| formula | space group | case | functional | remark | result |
|---|---|---|---|---|---|
| WCo7 | P-6m2 | interstitial F | r2SCAN | - | F binding energy (one added atom) -0.66 eV; relaxation volume Ω_rel of an interstitial fluorine atom 17.7 Å³; difference in total cell magnetic moment (with minus without one interstitial F atom) 4.51 Bohr magnetons |
| Sc3GeN2 | No. 194 | F interstitial defect | r2SCAN | - | F binding energy (one added atom) 3.09 eV; relaxation volume Ω_rel of an interstitial fluorine atom 8.7 Å³; difference in total cell magnetic moment (with minus without one interstitial F atom) 0.00 Bohr magnetons |
| Hf2Ti3N4 | No. 164 | F interstitial defect | r2SCAN | - | F binding energy (one added atom) 3.42 eV; relaxation volume Ω_rel of an interstitial fluorine atom 6.9 Å³; difference in total cell magnetic moment (with minus without one interstitial F atom) 0.00 Bohr magnetons |
| CdBeTe2 | Pna21 | interstitial F | r2SCAN+rVV10 | may include the filling of a band | F binding energy (one added atom) 2.75 eV |